Computed values

3C-SiC (F-43m) with Sb on 1.56% of the Si sites (7.6×10²⁰ cm⁻³), periodic array of neutral dopants, at the undoped r2SCAN lattice, no spin-orbit coupling
functional: DFT-r2SCAN
remark: the same calculation in HSE06 missed its lab check
calculated change in E<sub>g</sub> with doping (host-like valence edge to host-like conduction edge): -0.015 eV

a-HfO<sub>2</sub> (6.7 OH/nm²), (cyclopentadienyl)tris(dimethylamido)hafnium adsorbed on a full inhibitor layer of butyltrihydroxysilane (bound by Si(nBu)(OH)3 + OH* → SiC4H11O3* + H2O; 4.2 per nm²), less one molecule per cell,, 1.19 nm² slab cell, gas phase at 10 Pa
functional: transition-state theory on rev-vdW-DF2//r²SCAN+rVV10
remark: not checked against measurements; one patch of a glass that a learned potential made; the reference layer relaxed to a lower form; with estimated vibrations
log10(equilibrium coverage) of the molecularly adsorbed species at 250 °C, as a fraction of sites and with reactions neglected: -8.6